Computed values

zinc orthotitanate [C2/m] was studied in DFT-r2SCAN, where its average distance from the Ti site to its 6 nearest neighbors equals 1.982 angstrom.

Within DFT-PBEsol, Ta3TiCN3 [Pm] is found to have an average distance from the Ti site to its 6 nearest neighbors of 2.204 angstrom.

Within r2SCAN+D3(BJ), SnTi3S8 [C2/m] is found to have an average distance from the Ti site to its 6 nearest neighbors of 2.436 angstrom.